Simulation summary

1. gas-phase dissociative ionization e⁻ + AlMe2(NiPr2) → AlMe(NiPr2)⁺ + CH3 + 2 e⁻: r2SCAN-D4//ωB97X-D3(BJ) (remark: not checked against measurements) minimum energy thermochemically required for the reaction at 0 K 8.83 eV
2. amorphous In-Ga-Zn-O (In:Ga:Zn = 1:1:2), Ga atom (bonded to 4 O; 2.93 Å from the defect) at an O vacancy holding one H (charge +1; as H on metal; the missing O was bonded to 1 In, 1 Ga and 2 Zn; nearest metals Zn at 1.9 Å, Zn at 1.9 Å, In at 2.3 Å, Ga at 2.9 Å and Ga at 3.6 Å): r2SCAN (remark: such values missed their lab check; a learned potential made the glass) ⁷¹Ga quadrupolar coupling constant C_Q 32.0 MHz, EFG asymmetry parameter η 0.30
3. elementary step CH2C* + O* → CHC* + OH* on Co(0001): r2SCAN+rVV10//rev-vdW-DF2 (remark: the same calculation in rev-vdW-DF2 missed its lab check) activation energy relative to the separately adsorbed reactants 1.20 eV
4. α-quartz SiO2 (P3221), B on Si's site next to interstitial Na, charge 0, atom: O with 1 B at 1.51 Å, 1 Si at 1.60 Å and 1 Na at 2.20 Å, 1.5 Å from the defect: PBEsol ΔSCF on r2SCAN geometries (remark: such values missed their lab check) binding-energy shift of the O 1s photoemission peak from its position in the defect-free material -0.81 eV
5. amorphous InGaZnO4, Ga atom (neighbours O at 1.88, 1.92, 2.00 and 2.14 Å; H at 1.60 Å; nearest metal Ga at 3.06 Å; 1.6 Å from the defect) at interstitial H (charge -1; as H on metal; nearest metals Ga at 1.6 Å, Ga at 2.6 Å, In at 2.7 Å, Zn at 2.9 Å and Ga at 3.0 Å): r2SCAN ΔSCF (remark: not checked against measurements; a learned potential made the glass; usually not the lowest form at this charge; without the cell's charged background, about 0.2 eV higher per unit of positive charge) Ga 2p core-level binding energy shift relative to the Ga average in the defect-free film -0.47 eV
6. clean α-Al2O3(0001) surface, ordered monolayer of the phosphonic acid C12H27O3P (R-PO(OH)2 → RPO3H* + H*, R = dodecyl, H* on a surface anion), grafting density 2.56 molecules/nm², 1 per simulation cell: r2SCAN+rVV10 on rev-vdW-DF2 geometries (remark: not checked against measurements; protons moved, so the layer isn't quite the equation's product; includes a rearrangement of the surface) grafting energy per molecule from the vapour onto the ungrafted surface (favourable when negative) -5.40 eV
7. Mo (Im-3m), substitutional Ti: r2SCAN (remark: not checked against measurements) solution energy of Ti relative to bulk Ti -0.91 eV
8. gas-phase dissociative electron attachment e⁻ + SiMe2(iBu) → SiMe(iBu) + CH3⁻: ωB97M-V//ωB97X-D3(BJ) (remark: not checked against measurements) minimum energy thermochemically required for the reaction at 0 K 2.51 eV
9. gas-phase DEA channel Co(CO)(NO)(N2) + e⁻ → Co(CO)(N2) + NO⁻: ωB97M-V//ωB97X-D3(BJ) (remark: not checked against measurements; the double hybrid and the other functionals disagree; spin-contaminated) minimum energy thermochemically required for the reaction at 0 K 1.34 eV
10. displacement of 2 H2O from [SnCl2(H2O)2] by Cl⁻ to yield [SnCl3]⁻ in water: ωB97M-V/SMD//B3LYP-D4 with 12 explicit outer waters (remark: this method missed its lab check; the method's mean absolute error on like measurements is 1.8 log units) base-10 logarithm of the binding constant K at 25 °C 2.1, standard-state reaction Gibbs free energy (25 °C) -11.7 kJ/mol
11. aqueous complex formation ([Zn(H2O)6]^2+ + C3H2O4^2- = [Zn(C3H2O4)(H2O)4] + 2 H2O), ligand, in any protonation state: malonate: ωB97M-V/SMD//B3LYP-D4 with 12 explicit outer waters plus a DLPNO-CCSD(T) correction found without them (remark: the same calculation in ωB97M-V/SMD missed its lab check; the method's mean absolute error on like measurements is 2.3 log units) base-10 logarithm of the binding constant K at 25 °C 7.2
12. Al(Me-amd)(CH3CH(CH2)CH3)2 on the mixed Al/Rh termination of RhAl(110), Me-amd: N,N'-dimethylacetamidinate: RPBE//rev-vdW-DF2 (remark: the same calculation in rev-vdW-DF2 missed its lab check) ΔE_ads (negative for stable adsorption) 0.66 eV, E_form using solid Al and CH4, NH3 and H2 gases as references 11.49 eV
13. Cd1 Te1 (F-43m), intrinsic SF on (111), at a hole carrier density nh of 2×10^20 cm^-3: r2SCAN expansion normal to the fault plane 0.025 Å
14. Mo/1H-WS2 free-standing monolayer with two adjacent top-face S monovacancies (one Mo atom): HSE06+rVV10 on r2SCAN+rVV10 geometries (remark: not checked against measurements; assumes that the spin changes freely) through-sheet diffusion barrier from above, starting at the landing site 4.28 eV, through-layer migration barrier for an atom landing on the lower face, relative to its landing site 1.78 eV
15. gaseous P(OH)3⁺, doublet, cation of: trihydroxyphosphine: ωB97X-D3(BJ) charge on the P atom from Hirshfeld population analysis (HPA) 0.66 e, net Hirshfeld charge per coordinated OH group 0.11 e, Hirshfeld atomic spin population of phosphorus 0.61, Hirshfeld spin density on each hydroxide ligand 0.13
16. amorphous In-Ga-Zn oxide (In:Ga:Zn = 5:1:6), O atom (of a hydroxyl; neighbours Ga at 2.05 Å (which has 5 O), Zn at 2.12 Å (5 O), In at 2.22 Å (5 O); H at 0.984 Å; 0.98 Å from the defect) at interstitial H (charge +1; as a hydroxyl; nearest metals Zn at 2.6 Å, Ga at 2.7 Å, Zn at 2.8 Å, Zn at 2.8 Å and In at 2.9 Å), 1 eV broadening, energy scale calibrated to ZnO's measured peak: r2SCAN with half a core hole (remark: such values missed their lab check; a learned potential made the glass) photon energy at which the O K-edge absorption cross section first reaches 0.25 Mb 533.73 eV, O K-edge XAS intensity-weighted average energy (IWAE, 528–548 eV) 540.16 eV, oxygen K-edge absorption peak energy (1st of 3 peaks) 536.4 eV, O K-edge photoabsorption peak location (no. 2 of 3) 539.6 eV, E_peak (O K-edge absorption, peak 3 of 3) 544.0 eV
17. Mn-decorated Σ11 (113)[1-10] STGB of FCC Ir, substitutional solute on the Ir site, 1.17 atoms nm⁻²: LDA + Landauer transport (remark: the same calculation in r2SCAN missed its lab check on pure metals' clean boundaries; what a magnetic solute adds depends strongly on the functional; may not be converged) ΔRA relative to the clean boundary 0.034 fΩ m², specific resistance 0.310 fΩ m², average reflection probability R 39.0 %, Landauer conductance divided by cross-sectional area 1.257 ×10¹⁵ S/m²
18. clean Cu(111), reaction [C5H7O2]* + Zr(NMe2)4 → NMe2* + [C5H7O2]Zr(NMe2)3* (Zr(NMe2)4 = tetrakis(dimethylamido)zirconium) at a full inhibitor layer of acetylacetone (enol) (bound by Hacac → C5H7O2* + ½ H2; 2.7 per nm²), cell footprint 1.48 nm², gas pressure set to 10 Pa: transition-state theory on optB88-vdW//r2SCAN+rVV10 (remark: not checked against measurements; a product has no bond to the surface, and might desorb; from a constrained structure, not a true saddle; with estimated vibrations) log10 of the reverse rate constant in s⁻¹ at 250 °C -1.7
19. P substituting for one Co atom at a depth of 0.7 Å in Si-terminated CoSi2(111): r2SCAN+rVV10 on rescaled rev-vdW-DF2 geometries (remark: the same calculation in rev-vdW-DF2 missed its lab check on pure metals; the thin clean slab is slightly more stable with its upper planes slid) E_f(P_Co) vs. PH3(g) − 3/2 H2(g) and FM solid Co 0.44 eV, segregation energy relative to the equivalent site 3.8 Å below the surface (negative if this site is favored) -0.76 eV
20. gaseous MgFCl⁺, doublet, cation of: chlorofluoromagnesium: ωB97X-D3(BJ) charge on the Mg atom from Hirshfeld population analysis (HPA) 1.03 e, charge on the F atom from Hirshfeld population analysis (HPA) -0.39 e, charge on the Cl atom from Hirshfeld population analysis (HPA) 0.36 e, Hirshfeld atomic spin population of magnesium 0.02, Hirshfeld atomic spin population of fluorine 0.00, Hirshfeld atomic spin population of chlorine 0.98
21. P-F bond rupture in [PH(O)2-F]⁻ by H3O⁺ attack (aqueous acid hydrolysis), 1 M etchant, 3 more waters treated explicitly, associative channel: DLPNO-CCSD(T)/CBS//B3LYP-D4 plus ωB97M-V/SMD solvation (remark: this method missed its lab check; the change with temperature is unreliable; probably too high, as the hydronium must stay beside the bond) log10 of the per-bond transition state theory rate in s⁻¹ at 80 °C in 1 M etchant -2.8, log10 of the per-bond transition state theory rate in s⁻¹ at 160 °C in 1 M etchant -1.7
22. bare Rh(111), reaction H2O → OH* + H* (dissociative adsorption), 0.99 nm² cell: transition-state theory on rev-vdW-DF2//r2SCAN+rVV10 (remark: r2SCAN+rVV10 missed its lab check on barriers; its electronic state is in doubt; r2SCAN+rVV10's magnetism here may be an artefact) log10 of the reaction rate per free site in s⁻¹ from the gas at 1 Torr and 100 °C -1.1, log10 of the reaction rate per free site in s⁻¹ from the gas at 1 Torr and 200 °C -0.3, log10 of the reaction rate per free site in s⁻¹ from the gas at 1 Torr and 300 °C 0.3, log10 of the reaction rate per free site in s⁻¹ from the gas at 1 Torr and 400 °C 0.7, log10(k/s⁻¹) from the adsorbed state at 100 °C 2.6, log10(k/s⁻¹) from the adsorbed state at 200 °C 4.6
23. scission by aqueous OH⁻ of the Ta–N bond in a TaO(OH)2-NHTaO(OH)2 cluster modeling the oxidized surface of tantalum nitride, 3 additional explicit water molecules, 1 M etchant, hydrolysis: PBE0-D3(BJ)/SMD//B3LYP-D4 (remark: this method missed its lab check; the change with temperature is unreliable; the metal has fewer neighbors than in many solids, so may react far more easily than its film; the metal may hold too few waters; ωB97M-V's barriers on metals are below measured ones; forms with a further bridge, which can be much lower, were left out) log10 of the per-bond transition state theory rate in s⁻¹ at 80 °C in 1 M etchant 8.3
24. gaseous Al(OEt), name: ethoxoaluminium: binary-encounter-Bethe (BEB) theory on Hartree-Fock orbitals with an ωB97M-V threshold (remark: not checked against measurements) total EI cross section (10 eV) 0.349 Å², total EI cross section (12 eV) 0.961 Å², total EI cross section (15 eV) 2.15 Å², total EI cross section (20 eV) 4.32 Å², total EI cross section (30 eV) 7.32 Å², total EI cross section (50 eV) 9.60 Å²
25. amorphous ternary oxide containing indium and gallium in a mole ratio of 3 to 1, In atom (bonded to 6 O at 2.05 to 2.44 Å), defect-free, melt-quenched sample 1: r2SCAN (remark: such values missed their lab check, which had only other elements; a learned potential made the glass) indium-115 quadrupolar coupling C_Q -292 MHz, EFG asymmetry parameter η 0.41
26. a-Si2N2O with mixed termination (1.7 NH2 + 3.4 OH + 3.4 NH per nm²), reaction N-H* + SiH4 → N-SiH3* + H2, in-plane cell area 1.18 nm²: r2SCAN+rVV10 (remark: one patch of a glass that a learned potential made; the slab has a lower form) Bader charge on the reacting N atom in the transition state -1.76 e, Bader charge on the reacting Si atom in the transition state 2.82 e
27. amorphous ternary oxide containing indium and gallium in a mole ratio of 1 to 1, Ga atom (neighbours O at 1.85, 1.87 and 1.88 Å; H at 1.54 Å; nearest metal Ga at 3.00 Å; 1.54 Å from the defect) at an O vacancy holding one H (charge -1; as H on metal; the missing O was bonded to 2 In and 1 Ga; nearest metals In at 1.8 Å, In at 2.1 Å, Ga at 2.1 Å, In at 3.7 Å and Ga at 3.7 Å): LAK ΔSCF on r2SCAN geometries (remark: not checked against measurements; a learned potential made the glass; metals trap two of the electrons, and in HSE06 such forms are almost never as stable as charge +1; without the cell's charged background, about 0.2 eV higher per unit of positive charge) Ga 2p core-level binding energy shift relative to the Ga average in the defect-free film -0.39 eV
28. clean W(110), surface W atom (bonded to H and 10 W; level with the adsorbate-free surface's top heavy atom; one of 2 alike) beside reacted SiH4 (split into SiH3 (on W) and H (on W)), coverage = 0.88/nm2: r2SCAN on r2SCAN+rVV10 geometries (remark: other products may be lower) Bader atomic charge q(W) in the electronic ground state 0.12 e, q_Bader(W) with the core hole (hole charge included) -0.46 e, spread of the W 4f7/2 initial-state shifts across like atoms (highest minus lowest) 0.11 eV
29. adsorption structure of O3 on bare, non-hydroxylated m-HfO2(-111), molecularly adsorbed at 0.76 per nm²: rev-vdW-DF2//r2SCAN+rVV10 binding energy to the surface (negative if bound) -0.85 eV
30. hydroxylated bixbyite In2O3 (111) slab, 3.4 bridging OH per nm², 3.4 OH per nm² replaced by F, 1.78 nm² slab cell: r2SCAN+rVV10 surface-modification-induced change in vacuum level relative to the electrostatic potential at the slab center 1.52 eV
31. gas-phase dissociative electron attachment e⁻ + InCl2(dmp) → InCl(dmp) + Cl⁻, dmp: 3-dimethylaminopropyl: PBE0-D3(BJ)//ωB97X-D3(BJ) (remark: not checked against measurements) minimum energy thermochemically required for the reaction at 0 K 0.64 eV
32. amorphous Si3N4 with surface densities of 4.3 NH2 and 4.3 NH per nm², reaction [C5H7O2]* + MoCp2H2 → H* + [C5H7O2]MoH(C5H5)2 (MoCp2H2 = bis(cyclopentadienyl)dihydridomolybdenum) at a full inhibitor layer of acetylacetone (enol) (bound by Hacac + NH2* → C5H7O2* + NH3; 3.4 per nm²), in-plane cell area 1.16 nm²: optB88-vdW//r2SCAN+rVV10 (remark: not checked against measurements; a structure isn't fully relaxed; from a constrained structure, not a true saddle; its edge-sharing tetrahedra may be unusually reactive; one patch of a glass that a learned potential made; the slab has a lower form) apparent activation energy relative to the separated reactants 5.46 eV, ETS − EIS, with the adsorbed state as initial state (IS) 6.28 eV